| compound | case | theory | volume V from the Hammer–Hansen–Nørskov functional (RPBE) [A^3/atom] | RPBE formation energy [eV/atom] |
|---|---|---|---|---|
| cubic perovskite KPaO3 | compare: elements | RPBE | 17.19 | -2.999 |